Q: What does r2SCAN meta-GGA give for MgPt9Al2 (space group P4/mmm, #123)?
A: The density of states within about 0.4 eV of the Fermi energy is 0.623 states/eV per atom.

Q: What does TM give for Ti substituting for Al (next to 6 Al and 6 Co) in Co2Al5 (space group P63/mmc) (1 in 20)?
A: The density of states within about 0.4 eV of the Fermi energy is 0.311 states/eV per atom.

Q: What does MS1 give for a neutral Pt vacancy (next to 6 Ag and 6 Pt) in Pt7Ag5 (space group C2/m) (36-atom cell)?
A: The density of states within about 0.4 eV of the Fermi energy is 0.717 states/eV per atom.

Q: What does HSE12 give for Hf_Pt^{0} in HfPtNiZn (space group I-4m2, #119) (32-atom cell)?
A: The density of states within about 0.4 eV of the Fermi energy is 0.336 states/eV per atom.

Q: What does vdW-DF2 give for Co_Fe^{0} (next to 4 Fe, 4 Mn and 4 Ni) in MnFe4CoNi2 (space group P2/m, #10) (32-atom cell) (remark: doubtful)?
A: The density of states within about 0.4 eV of the Fermi energy is 1.267 states/eV per atom, the spin polarization near E_F is -0.70 %, the total magnetization of the cell is 30.8 μ_B and the largest local magnetic moment (spin contribution) is 2.139 μ_B.

Q: What does HSE06 hybrid DFT give for Re_W (site 2 of 3) in TiW7 (space group P-4m2, #115) (1 in 28)?
A: The density of states within about 0.4 eV of the Fermi energy is 0.500 states/eV per atom.

Q: What does r²SCAN+SOC give for a neutral Au vacancy (10-fold site) in CaScAu4Al2 (space group R-3m) (32-atom cell)?
A: The density of states within about 0.4 eV of the Fermi energy is 0.387 states/eV per atom.

Task: estimate the r2SCAN meta-GGA result for In2GaAlN2P2 (space group P1, #1).
Answer: density of states within about 0.4 eV of the Fermi energy 0.049 states/eV per atom and mixing enthalpy with respect to Cm In3AlN2P2 and Cm Ga3AlN2P2 -11.77 meV atom⁻¹

Task: estimate the BLYP result for S_Cr^{0} in CuZnCr4S8 (space group I-4m2, #119) (28-atom cell).
Answer: density of states within about 0.4 eV of the Fermi energy 0.221 states/eV per atom, spin polarization near E_F 77.71 %, total magnetization of the cell 19.98 μ_B and largest local magnetic moment (spin contribution) 2.929 μ_B

Q: What does r2SCAN meta-GGA give for Cl_B in ScMnFeB2 (space group I-4m2, #119) (25% Cl)?
A: The density of states within about 0.4 eV of the Fermi energy is 0.391 states/eV per atom, the spin polarization near E_F is -9.20 %, the total magnetization of the cell is 6.984 μ_B and the largest local magnetic moment (spin contribution) is 2.291 μ_B.

Q: What does LAK give for Ca3Ni7SiGe (space group R3m, #160)?
A: The density of states within about 0.4 eV of the Fermi energy is 0.538 states/eV per atom.

Q: What does HSE06 hybrid DFT give for dihafnium sulfide (space group P6_3/mmc, #194)?
A: The density of states within about 0.4 eV of the Fermi energy is 0.335 states/eV per atom.

Q: What does DFT (PBEsol) give for a neutral Zn-on-In antisite (2-fold site) in Rh2ZnIn5 (space group P42/m) (32-atom cell)?
A: The density of states within about 0.4 eV of the Fermi energy is 0.327 states/eV per atom.

Q: What does HISS give for V_Mn^{0} (next to 2 Fe, 4 Mn and 8 Ni) in Mn4FeNi5 (space group C2/m, #12) (30-atom cell)?
A: The density of states within about 0.4 eV of the Fermi energy is 0.107 states/eV per atom, the spin polarization near E_F is 96.23 %, the total magnetization of the cell is 69 μ_B and the largest local magnetic moment (spin contribution) is 4.111 μ_B.

Q: What does DFT (PBEsol) give for V_Al^{0} (next to 8 Al, 2 Mo and 2 Ti) in TiWMoAl9 (space group Fmm2, #42) (36-atom cell)?
A: The density of states within about 0.4 eV of the Fermi energy is 0.293 states/eV per atom.

Task: estimate the r2SCAN meta-GGA result for Ru_Ir in La2MnIr3 (space group R-3m, #166) (1 in 12).
Answer: density of states within about 0.4 eV of the Fermi energy 0.659 states/eV per atom, spin polarization near E_F -6.95 %, total magnetization of the cell 14.12 μ_B and largest local magnetic moment (spin contribution) 3.714 μ_B